First-principles data

La1 Lu1 S3 [No. 62] / r2SCAN / share of the lattice thermal conductivity that is tunnelling between modes in r2SCAN at 300 K 11 % / ratio of the best direction's lattice thermal conductivity to the worst's at 300 K by the Boltzmann equation in r2SCAN 1.43 / lattice thermal conductivity in its worst direction at 300 K by the Boltzmann equation in r2SCAN 1.61 W/(m K) / mean width of the phonons, as a share of their frequency, in r2SCAN at 300 K 2.5 % / lattice thermal conductivity in its best direction at 300 K by the Boltzmann equation in r2SCAN 2.31 W/(m K) / free path beyond which half of the heat is carried at 300 K by the Boltzmann equation in r2SCAN 29.3 nm
Ag2 Ba1 Hg2 O4 [No. 125] / r2SCAN / share of the lattice thermal conductivity that is tunnelling between modes in r2SCAN at 300 K 15 % / ratio of the best direction's lattice thermal conductivity to the worst's at 300 K by the Boltzmann equation in r2SCAN 1.26 / lattice thermal conductivity in its worst direction at 300 K by the Boltzmann equation in r2SCAN 1.29 W/(m K) / mean width of the phonons, as a share of their frequency, in r2SCAN at 300 K 4.3 % / lattice thermal conductivity in its best direction at 300 K by the Boltzmann equation in r2SCAN 1.63 W/(m K) / free path beyond which half of the heat is carried at 300 K by the Boltzmann equation in r2SCAN 15.8 nm